ZnInGaSe3Te (P1) | PBEsol | mean electron effective mass: 0.12 electron masses
Cu4ScGd (Pnnm) | HSE06 | computed band gap: 0.00 eV
oxygen (P42/mnm) | sX-LDA | computed band gap: 5.85 eV
Cd3BeZn2Se6 (P3m1) | r²SCAN | formation energy: -0.75 eV per atom